First-principles data

formula, symmetry, case, theory, result
intermetallic CaNi8, I4/mmm, "point defect N_{i}^0, supercell of 27 atoms", r²SCAN+rVV10, density of states within about 0.4 eV of the Fermi level 1.032 states/eV per atom; spin polarisation near the Fermi level -62.70 %; net spin moment of the cell 13.38 μB; largest spin moment on one atom 0.722 μB
intermetallic MgYAl, P31m, "point defect Sn_{Al} (next to 3 Mg and 6 Y), 1 out of 9", r²SCAN, density of states within about 0.4 eV of the Fermi level 0.390 states/eV per atom
intermetallic Cr2MoCo5, Cmmm, -, r²SCAN, density of states within about 0.4 eV of the Fermi level 1.202 states/eV per atom; shear modulus (Hill average) 134.6 GPa; Young's modulus (Hill average) 348.3 GPa; Poisson's ratio (Hill average) 0.294; longitudinal speed of sound in a polycrystal 7.021 km/s; transverse speed of sound in a polycrystal 3.793 km/s
intermetallic Ni6ZnGa8, R-3, -, SCAN+rVV10, density of states within about 0.4 eV of the Fermi level 0.297 states/eV per atom
intermetallic Pd2In, Pnma, -, optPBE-vdW, density of states within about 0.4 eV of the Fermi level 0.407 states/eV per atom
intermetallic Mg5PdIn, P4/mmm, "point defect Hg_{In}, 1 out of 4", r²SCAN+SOC, density of states within about 0.4 eV of the Fermi level 0.342 states/eV per atom
barium titanium sulfide BaTi4S8, R-3m, -, r²SCAN, density of states within about 0.4 eV of the Fermi level 0.535 states/eV per atom
lanthanum rhodium silicide LaRhSi, P2_13, "point defect Ga_{Si}, 1 out of 8", HSEsol, density of states within about 0.4 eV of the Fermi level 0.400 states/eV per atom
tetragonal AlPt3, P4/mbm, "point defect Na_{Pt} (site 3 of 3), doped with 4.17% sodium", LDA, density of states within about 0.4 eV of the Fermi level 0.497 states/eV per atom
vanadium germanide V7Ge, Pm-3, "point defect In_{Ge}, 1 out of 4", r²SCAN+D3(BJ)-ATM, density of states within about 0.4 eV of the Fermi level 1.009 states/eV per atom
Mo2V2Ge3Si5, Amm2, "point defect Hf_{V} (next to 3 Ge and 7 Si), 1 out of 6", HSE06, density of states within about 0.4 eV of the Fermi level 0.257 states/eV per atom
TiHf6Zr2, Amm2, -, OFR2, density of states within about 0.4 eV of the Fermi level 0.950 states/eV per atom; energy of mixing from TiZr8 and TiHf8 in the P6/mmm structure -11.32 meV/atom
InGa3AsBi3, Pmm2, -, BLYP, density of states within about 0.4 eV of the Fermi level 0.137 states/eV per atom
intermetallic SrLa3MgIn3, R3m, -, r²SCAN+SOC, density of states within about 0.4 eV of the Fermi level 0.640 states/eV per atom
PdSbF6, Fm-3m, "Bi substituting for Sb, 1 in 4", MS-B86bl, density of states within about 0.4 eV of the Fermi level 0.393 states/eV per atom
lithium scandium manganese selenide Li2ScMnSe4, P2/m, -, BEEF-vdW, density of states within about 0.4 eV of the Fermi level 0.222 states/eV per atom; spin polarisation near the Fermi level 90.35 %; largest spin moment on one atom 3.770 μB
hafnium gallium nitride Hf3GaN2, P6_3/mmc, "point defect Si_{Ga}, doped with 12.5% silicon", PBEsol, density of states within about 0.4 eV of the Fermi level 0.347 states/eV per atom
Ni3GeTe2, P6_3/mmc, -, LDA, density of states within about 0.4 eV of the Fermi level 0.569 states/eV per atom
zirconium tungsten molybdenum sulfide Zr2WMoS8, Pmm2, "point defect V_{S}^0 (next to 2 Mo and 1 Zr), supercell of 24 atoms", LDA, density of states within about 0.4 eV of the Fermi level 0.520 states/eV per atom
intermetallic Ti3Cu2Al, P4/mmm, -, LDA, density of states within about 0.4 eV of the Fermi level 1.061 states/eV per atom
TaNbMoP3, P3m1, "Hf substituting for Ta, 1 in 4", HSE06, density of states within about 0.4 eV of the Fermi level 0.269 states/eV per atom
barium palladium silver antimonide Ba2Pd3AgSb4, P-4m2, "point defect V_{Pd}^0 (4-fold site), supercell of 30 atoms", HSE06, density of states within about 0.4 eV of the Fermi level 0.381 states/eV per atom
W2Mo2GeSi7, P4mm, "neutral Mo vacancy (next to 10 Si), 48-atom cell", HSE12s, density of states within about 0.4 eV of the Fermi level 0.099 states/eV per atom
Zr6C5, C2/m, "neutral C vacancy (site 1 of 3), 33-atom cell", r²SCAN, density of states within about 0.4 eV of the Fermi level 0.299 states/eV per atom